Simulation summary

Compound & Symmetry & Case & measured & Functional & Remark & Result \\
\hline
B2 PdMn & - & - & PdMn (P4/mmm): ordered moment 4.4 μB (for Mn, neutron diffraction) & GAM & - & electronic density of states near the Fermi level (within about 0.4 eV) 0.545 states/eV per atom; highest spin magnetic moment among all atomic sites 4.159 μ_B \\
B2 PdCu & Pm-3m & Pt substituting for Cu, 1 in 16 & - & hybrid DFT (HSE06) & doubtful & electronic density of states near the Fermi level (within about 0.4 eV) 0.502 states/eV per atom \\
VW$_{2}$Ta$_{2}$C$_{5}$ & I4/mmm & neutral vacancy on the tungsten sublattice, 50 atoms/cell & - & BEEF-vdW & - & electronic density of states near the Fermi level (within about 0.4 eV) 0.422 states/eV per atom; spin polarisation of the electronic states near the Fermi level 3.07 %; net spin magnetic moment per cell 0.947 μ_B; highest spin magnetic moment among all atomic sites 0.756 μ_B \\
NiPt$_{2}$Y$_{3}$ & P2$_{1}$/m & substitutional scandium impurity at the yttrium site (next to 1 Ni and 6 Pt), on 1 of 12 sublattice sites & - & BEEF-vdW & - & electronic density of states near the Fermi level (within about 0.4 eV) 0.661 states/eV per atom \\
Sc7WSi16 & P-1 & close pair & - & DFT (PBEsol) & - & electronic density of states near the Fermi level (within about 0.4 eV) 0.316 states/eV per atom; defect pairing energy (negative when pairing is favourable) 0.005 eV \\
In$_{2}$ZnBa$_{4}$ & I4/mmm & substitutional magnesium impurity at the zinc site, on 1 of 4 sublattice sites & - & hybrid DFT (HSE06) & - & electronic density of states near the Fermi level (within about 0.4 eV) 0.807 states/eV per atom \\
Al$_{4}$Ag & I4/m & substitutional tin impurity at the aluminum site (site 1 of 2), on 1 of 32 sublattice sites & - & SOGGA11 & - & electronic density of states near the Fermi level (within about 0.4 eV) 0.387 states/eV per atom \\
Ru$_{7}$Nb$_{2}$Ta$_{2}$Ti$_{3}$ & Pm & neutral vacancy on the ruthenium sublattice (site 2 of 7), 28 atoms/cell & - & DFT (r2SCAN) & - & electronic density of states near the Fermi level (within about 0.4 eV) 0.564 states/eV per atom \\
Pd$_{3}$Cr & Fmmm & neutral vacancy on the palladium sublattice (site 1 of 3), 32 atoms/cell & - & DFT (r2SCAN) & - & electronic density of states near the Fermi level (within about 0.4 eV) 1.062 states/eV per atom; net spin magnetic moment per cell 0.039 μ_B; highest spin magnetic moment among all atomic sites 3.563 μ_B \\
GaZn$_{3}$Sr$_{3}$ & P$\bar{1}$ & - & - & MS0 & - & electronic density of states near the Fermi level (within about 0.4 eV) 0.646 states/eV per atom \\
MnGe2 & I4/mcm & Zn substituting for Mn, 1 in 8 & - & r2SCAN+rVV10 & doubtful: the cells may differ in a second way, such as a distortion that only some of them made, so their differences needn't come from the stated change & electronic density of states near the Fermi level (within about 0.4 eV) 0.396 states/eV per atom; spin polarisation of the electronic states near the Fermi level -18.27 %; net spin magnetic moment per cell 13.64 μ_B; highest spin magnetic moment among all atomic sites 3.381 μ_B \\
CrCo2Zn2 & I4/mmm & neutral H interstitial, 25-atom cell & - & BEEF-vdW & - & electronic density of states near the Fermi level (within about 0.4 eV) 0.723 states/eV per atom \\